Calculations on the reaction Ni(CH2CHCH2)2* → Ni(CH2CHCH2)(CH2CHCH)* + H* on Ni-terminated δ-Ni2Si(100) (axes b < a < c) precovered with 13.4 Si per nm² (1.05 nm² cell) with harmonic transition-state theory on rev-vdW-DF2 (remark: this method missed its lab check on clean surfaces' barriers; the surface itself rearranges; may be too fast, as any rise to the separated fragments isn't counted) yield a log10(k1/s⁻¹), forward step, T = 200 °C of 1.2, a log10(k1/s⁻¹), forward step, T = 300 °C of 3.3, a log10(k1/s⁻¹), forward step, T = 400 °C of 4.8 and a common logarithm of the reaction probability per molecule striking the surface from the gas at 300 °C of 0.0.

Calculations on InSb (F-43m) with Si on 3.12% of the Sb sites (4.5×10²⁰ cm⁻³) (periodic array of neutral dopants, at the undoped r2SCAN+rVV10 lattice, no spin-orbit coupling) with DFT-r2SCAN (remark: not checked against measurements) yield a number of free holes per dopant atom of 1.

With r2SCAN with HSE06 band edges + a polaron self-interaction correction, we obtain for K on Mg's site in MgAl2O4 spinel (Fd-3m) (remark: this method missed its lab check on levels) a zero-phonon line for electron capture in charge state 0 of 4.73 eV, a Franck-Condon shift dFC for capture of an electron by a center of charge 0 of 1.34 eV, an avg. phonon energy (e⁻ capture at q = 0) of 80 meV, a lower bound on the HR factor for electron capture at charge 0 of 16.6, a classical electron capture barrier for charge state 0 of 2.16 eV and an emission linewidth at 300 K for electron capture by the 0 charge state of 0.81 eV.

Calculations on the Zr-vacancy pair (Zr_{Al}–V_{Al}) in 2H-aluminium nitride (charge +1, spin 3/2, about Cs symmetry, nucleus: N with 2 Al at 1.84 to 1.85 Å and 1 Zr at 1.96 Å, 3.27 Å from the atom with the most spin) with DFT-HSE06 (remark: the ground state is unsure; the sign means little, as η is near 1) yield a ¹⁴N quadrupole coupling constant e²qQ/h of -1.55 MHz and an asymmetry of the EFG tensor of 0.94.

With r2SCAN+rVV10, we obtain for the reaction O-H* + InMe2(dmp) → O-InMe2* + NMe2Pr (first ligand exchange; dmp = 3-dimethylaminopropyl) on hydroxylated bixbyite In2O3(111) with 3.4 bridging OH/nm² (1.78 nm² cell) (remark: not checked against measurements; a bond of the adsorbed molecule has already changed) an E_ads before reaction (negative = bound) of -1.26 eV.

With DFT-HSE06, we obtain for interstitial O near the interface of Al2O3 on Si(001) (0.7 Å into the Si from interface 2, the lower (001) face of Si against Al2O3, bonded to 2 Si at charge 0, Fermi level at the VBM of Si, against O2 molecules) (remark: one site in one model; not checked against measurements) a defect formation energy in charge state 0 of -3.83 eV.

With PBEsol on r2SCAN+rVV10 geometries, we obtain for the short-circuited Ru/wz-Zn0.67Mg0.33O/Ru heterostructure with all layers (0001)-oriented (8 cation planes thick, ordered alloy with zigzag chains of the rarer cation, hcp Ru strained to fit the film, abrupt single-domain model) (remark: the same calculation in HSE06 missed its lab check; a band edge is near the Fermi level in r2SCAN+rVV10, so carriers may spill into the film) a φBn at the interface where P points from the electrode into the film of -0.48 eV, an n-type SBH (polarization into the interface) of 0.47 eV, a p-type SBH (polarization away from the interface) of 2.08 eV and a Φp (P pointing toward the interface) of 1.13 eV.

Calculations on a substitutional Ag impurity in cubic wolfram (Pm-3n, no. 223) (the lowest of the inequivalent sites) with PBEsol on r2SCAN geometries (remark: not checked against measurements) yield a solution energy of Ag relative to bulk Ag of 1.96 eV.

With DFT-r2SCAN, we obtain for interstitial Rh in a-SiOₓ with stoichiometry parameter x = 1.5 (charge +1, mean over cells' lowest sites) (remark: this method missed its lab check; the glass is a bond-switching model) a nearest-neighbor distance of Rh of 2.17 angstrom.

With DFT-r2SCAN, we obtain for Si on Al's site next to interstitial O in alpha-Al2O3 (R-3c) (charge +1, C1 symmetry) an interatomic distance d_Si–O from the defect Si, averaged over 2 adjacent O atoms of 1.680 angstrom, an oxygen–oxygen bond distance in the defect centre of 1.412 angstrom and a total spin moment m_spin of 0 Bohr magnetons.

Calculations on a free-standing (100) film of 3 cation layers cut from α-PbO2-type (Pbcn) SnO2 (indexed on a 4.7 × 5.7 × 5.2 Å cell, bare) with HSE06 on r2SCAN+rVV10 geometries (remark: not checked against measurements) yield a surface formation energy (mean of both faces) of 1.76 J/m², an energy above the bulk P42/mnm rutile phase of 1156.1 meV per cation, a bulk energy of the corresponding polymorph with respect to rutile (P42/mnm) of 59.1 meV per cation and an absolute vacuum-level difference between the two surfaces of 0.00 eV.

Calculations on the etch step (*Ge)GeHCl2 + H2O(g) → *GeH + GeHCl2(OH)(g) (H2O breaking the last Ge-Ge back bond) on (111)-oriented germanium in which every top surface atom carries one H atom (1.25 nm² cell) with HSE06-D3(BJ)//r2SCAN+rVV10 with a ωB97M-V cluster correction (remark: not checked against measurements) yield an adsorption energy E_ads before reaction (negative = exothermic) of -0.23 eV, a reaction energy ΔEr (free reactants → free products) of 0.57 eV, a reaction energy ΔEr (free reactants to adsorbed products, desorption excluded) of 0.23 eV and an energy required to desorb the volatile reaction product of 0.34 eV.

With harmonic transition-state theory on optB88-vdW//rev-vdW-DF2, we obtain for dissociation of adsorbed Ir(cyclo[CCHCHCHCH])(C2H4)2 into Ir(C2H4)2* and cyclo[CCHCHCHCH]* on Ir(100) (remark: the same calculation in rev-vdW-DF2 missed its lab check on barriers; an adsorbate's ring lies on the surface, and has nearly left its metal) a log10(k1/s⁻¹), forward step, T = 200 °C of 8.0, a log10(k1/s⁻¹), forward step, T = 300 °C of 8.9 and a log10(k1/s⁻¹), forward step, T = 400 °C of 9.5.

With r2SCAN+rVV10, we obtain for a free-standing Hf0.5Zr0.5O2 slab (parent phase: antipolar orthorhombic Pbca, orientation: (211), cation layers: 5) (indexed on a 10.0 × 5.2 × 5.1 Å cell, Hf and Zr in alternate planes, at -1.5% biaxial strain, bare) (remark: the same calculation in HSE06 missed its lab check; the k-mesh can miss a band edge) an ionization energy from the bulk VBM at the surface with the higher vacuum level of 7.65 eV and a bulk-based ionization potential (IP) of the surface with lower E_vac of 7.59 eV.

Calculations on a shorted capacitor of wurtzite Al0.67Sc0.33N (0001) between Rh-ended RhAl(001) electrodes (8 cation planes thick, ordered alloy with zigzag chains of the rarer cation, CsCl-type RhAl strained to fit the film, abrupt single-domain model, polarized from bottom to top, with one N moved from the film's outermost layer into the electrode at the bottom interface, one per 83 Å², neutral cell, planes counted from the interface that the polarization points away from) with r2SCAN+rVV10 (remark: not checked against measurements; the electrode is strained by up to 5.3%) yield a mean Bader charge per cation in cation plane 7 of 2.22 e and a mean Bader charge per cation in cation plane 8 of 2.14 e.

With DFT-HSE06, we obtain for the Y-H pair (Y_{Hf}–H_{i}) in orthorhombic hafnium(IV) oxide (Pca21, no. 29) (in its lowest form at each charge) (remark: not checked against measurements) a (+1/0) donor level above the valence band of 0.46 eV, a pressure coefficient of ε(+1/0) − EV of -6 meV/GPa and a pressure dependence of the (+1/0) level depth below EC, d(EC − ET)/dP of 15 meV/GPa.